crystal; space group; functional; c-axis hole mass mh,c [m₀]; hole effective mass along [100] [m₀]; hole effective mass along b [m₀]
NbBa2SbO6; Pmmn; r2SCAN; 0.56; 0.70; 1.6